DFT results

At the r2SCAN level, Zn2SnO4 (Cmmm) shows an rms vibrational amplitude of zinc along a single axis at T = 298 K of 0.086 Å, an rms vibrational amplitude of tin along a single axis at T = 298 K of 0.063 Å and an rms vibrational amplitude of oxygen along a single axis at T = 298 K of 0.084 Å.

At the r2SCAN+rVV10 level, rhombohedral ordered CdTe0.25S0.75 (R3m) shows an rms vibrational amplitude of cadmium along a single axis at T = 298 K of 0.149 Å, an rms vibrational amplitude of tellurium along a single axis at T = 298 K of 0.149 Å and an rms vibrational amplitude of sulfur along a single axis at T = 298 K of 0.127 Å.

At the r2SCAN+rVV10 level, trigonal ordered PtSe1.5S0.5 (P-3m1) shows an rms vibrational amplitude of platinum along a single axis at T = 298 K of 0.083 Å, an rms vibrational amplitude of selenium along a single axis at T = 298 K of 0.091 Å and an rms vibrational amplitude of sulfur along a single axis at T = 298 K of 0.092 Å.

At the r2SCAN level, hexagonal CuSiY (P6_3/mmc) shows an rms vibrational amplitude of yttrium along a single axis at T = 298 K of 0.078 Å, an rms vibrational amplitude of copper along a single axis at T = 298 K of 0.088 Å and an rms vibrational amplitude of silicon along a single axis at T = 298 K of 0.080 Å.

At the r2SCAN level, tetragonal AsNb (I4_1md) shows an rms vibrational amplitude of niobium along a single axis at T = 298 K of 0.055 Å and an rms vibrational amplitude of arsenic along a single axis at T = 298 K of 0.059 Å.

According to r2SCAN, tetragonal BaNNbO2 (P4mm) has an rms vibrational amplitude of barium along a single axis at T = 298 K of 0.079 Å, an rms vibrational amplitude of niobium along a single axis at T = 298 K of 0.059 Å, an rms vibrational amplitude of oxygen along a single axis at T = 298 K of 0.088 Å and an rms vibrational amplitude of nitrogen along a single axis at T = 298 K of 0.084 Å.

At the r2SCAN level, Li4SeO5 (C2/c) shows an rms vibrational amplitude of lithium along a single axis at T = 298 K of 0.109 Å, an rms vibrational amplitude of selenium along a single axis at T = 298 K of 0.066 Å and an rms vibrational amplitude of oxygen along a single axis at T = 298 K of 0.085 Å.

According to r2SCAN, orthorhombic LaOSe (Cmce) has an rms vibrational amplitude of lanthanum along a single axis at T = 298 K of 0.076 Å, an rms vibrational amplitude of oxygen along a single axis at T = 298 K of 0.089 Å and an rms vibrational amplitude of selenium along a single axis at T = 298 K of 0.109 Å.

According to r2SCAN+rVV10, monoclinic FrH5K4 (C2/m) has an rms vibrational amplitude of francium along a single axis at T = 298 K of 0.176 Å, an rms vibrational amplitude of potassium along a single axis at T = 298 K of 0.167 Å and an rms vibrational amplitude of hydrogen along a single axis at T = 298 K of 0.213 Å.

At the r2SCAN level, trigonal Be2CaP2 (P-3m1) shows an rms vibrational amplitude of calcium along a single axis at T = 298 K of 0.080 Å, an rms vibrational amplitude of beryllium along a single axis at T = 298 K of 0.091 Å and an rms vibrational amplitude of phosphorus along a single axis at T = 298 K of 0.072 Å.

According to r2SCAN, Zr4Ni2N (Fd-3m) has an rms vibrational amplitude of zirconium along a single axis at T = 298 K of 0.082 Å, an rms vibrational amplitude of nickel along a single axis at T = 298 K of 0.122 Å and an rms vibrational amplitude of nitrogen along a single axis at T = 298 K of 0.069 Å.

According to r2SCAN, monoclinic O6RhY2Zn (P2_1/c) has an rms vibrational amplitude of yttrium along a single axis at T = 298 K of 0.072 Å, an rms vibrational amplitude of zinc along a single axis at T = 298 K of 0.074 Å, an rms vibrational amplitude of rhodium along a single axis at T = 298 K of 0.055 Å and an rms vibrational amplitude of oxygen along a single axis at T = 298 K of 0.080 Å.

At the r2SCAN+rVV10 level, orthorhombic CuRb2S4Ta (Fddd) shows an rms vibrational amplitude of rubidium along a single axis at T = 298 K of 0.157 Å, an rms vibrational amplitude of copper along a single axis at T = 298 K of 0.143 Å, an rms vibrational amplitude of tantalum along a single axis at T = 298 K of 0.109 Å and an rms vibrational amplitude of sulfur along a single axis at T = 298 K of 0.140 Å.

At the r2SCAN+U level, trigonal Ba3MoO9Ta2 (P-3m1) shows an rms vibrational amplitude of barium along a single axis at T = 298 K of 0.076 Å, an rms vibrational amplitude of tantalum along a single axis at T = 298 K of 0.051 Å, an rms vibrational amplitude of molybdenum along a single axis at T = 298 K of 0.051 Å and an rms vibrational amplitude of oxygen along a single axis at T = 298 K of 0.079 Å.

At the r2SCAN level, monoclinic Ag2CO3 shows an rms vibrational amplitude of silver along a single axis at T = 298 K of 0.149 Å, an rms vibrational amplitude of carbon along a single axis at T = 298 K of 0.112 Å and an rms vibrational amplitude of oxygen along a single axis at T = 298 K of 0.134 Å.

According to r2SCAN+U, CoSn(BO3)2 (R-3) has an rms vibrational amplitude of cobalt along a single axis at T = 298 K of 0.067 Å, an rms vibrational amplitude of tin along a single axis at T = 298 K of 0.057 Å, an rms vibrational amplitude of boron along a single axis at T = 298 K of 0.066 Å and an rms vibrational amplitude of oxygen along a single axis at T = 298 K of 0.073 Å.